Calculated properties

[transition-state theory on rev-vdW-DF2//r2SCAN+rVV10] bare W(110), reaction [C4H9S]* + SiH3(NSi2H6) → NSi2H6* + [C4H9S]SiH3 at a full inhibitor layer of butanethiol (bound by BuSH → C4H9S* + ½ H2; 6.1 per nm²), less one molecule per cell,, 1.48 nm² cell, gas at 10 Pa (remark: not checked against measurements; from a constrained structure, not a true saddle; its electronic state is in doubt; other bonds change too; the reference layer relaxed to a lower form; the top may be a constrained point on the way into the layer; with estimated vibrations): log10 of the net turnover frequency in s⁻¹ at 150 °C, neglecting competing reactions = -12.2, log10 of the net turnover frequency in s⁻¹ at 250 °C, neglecting competing reactions = -9.9, log10 of the net turnover frequency in s⁻¹ at 350 °C, neglecting competing reactions = -8.2
[rev-vdW-DF2//r2SCAN+rVV10] OH-terminated disordered RuO2 layer on Ru(0001) at 3.8 OH/nm², modelling native ruthenium oxide, tris(acetylacetonato)ruthenium adsorbed, cell footprint 1.57 nm² (remark: not checked against measurements; its electronic state is in doubt; one patch of a glass that a learned potential made): adsorption energy of the intact molecule, negative when bound = -1.41 eV